Computed values

compound & symmetry & system & functional & remark & WF [eV] \\
\hline
BaPdSi & P2$_1$3 & (001) surface, thickness t = 6.6 Å & PBEsol & - & 3.16 \\
CoPtNi2Al4 & P4mm & (110) surface, 8.1 Å film & HSE06 & doubtful & 4.91 \\
CaNRh & P4/mmm & (110) surface, thickness t = 5.0 Å & BLYP & - & 2.84 \\
Ta$_4$W$_5$ & I4/mmm & (101) surface, thickness t = 12.1 Å & PBEsol & - & 4.04 \\
Ge$_2$Rh$_5$Si & Pbam & (100) surface, thickness t = 13.4 Å & r2SCAN+D3(BJ) & - & 4.53 \\
SbSc$_2$Se & P$\bar{6}$m2 & (11$\bar{2}$0) surface, thickness t = 3.9 Å & r2SCAN & - & 4.26 \\
CoScSi$_2$Ti & C2/m & (010) surface, thickness t = 5.8 Å & HSE03 & - & 4.13 \\
Au3GaSn & P21/m & (010) surface, 8.4 Å film & r2SCAN & - & 4.66 \\
MoTe2 & - & Al substituting for Mo in a sheet, 25% Al & r2SCAN & - & 4.81 \\
C$_2$SbSnZr$_4$ & P$\bar{6}$m2 & (11$\bar{2}$0) surface, thickness t = 5.1 Å & MS0 & - & 3.47 \\
AgCa$_6$Pt$_5$ & Cmmm & (010) surface, thickness t = 7.3 Å & PBEsol & doubtful & 3.12 \\
Hf4Fe & I4/m & (100) surface, 7.7 Å film & MGGAC & - & 3.60 \\
Hf$_3$Rh$_2$Ta & P4/mmm & (110) surface, thickness t = 9.2 Å & optB88-vdW & - & 3.78 \\
MgNSc$_2$ & P6$_3$/mmc & (10$\bar{1}$0) surface, thickness t = 5.5 Å & HSE06 & - & 3.11 \\
Bi$_2$SiTi$_4$ & - & film, in (101) orientation,, ~9 Å thick, indexed on the ordered crystal's axes, outermost Ti replaced by Sc & r2SCAN & doubtful & 3.43 \\
Co3AuSn2 & P-3m1 & (10-10) surface, 11.2 Å film & PBEsol & - & 4.60 \\
Ba$_4$Ca$_2$Sr$_3$ & C2/m & (010) surface, thickness t = 6.7 Å & r2SCAN & - & 2.43 \\
NiSe$_2$ (nickel diselenide) & P$\bar{3}$m1 & 2D sheet, 5 monolayers & r2SCAN+D3(BJ) & - & 5.20 \\
Al$_2$As$_2$GaP & Immm & (001) surface, thickness t = 11.3 Å & optB88-vdW & - & 4.67 \\
CoPdSn$_2$ & P$\bar{3}$m1 & (10$\bar{1}$0) surface, thickness t = 6.8 Å & r2SCAN & - & 4.19 \\
ZrIrP & P-62m & (10-10) surface, 22.1 Å film & rev-vdW-DF2 & - & 3.55 \\
MoV & P4/nmm & (100) surface, thickness t = 12.2 Å & r2SCAN & - & 3.92 \\
Bi$_2$InSbTe$_6$ & Imm2 & (010) surface, thickness t = 6.3 Å & r2SCAN & - & 4.14 \\
Ru4FeGa5 & P4/mmm & (110) surface, 6.3 Å film & PBEsol & - & 4.82 \\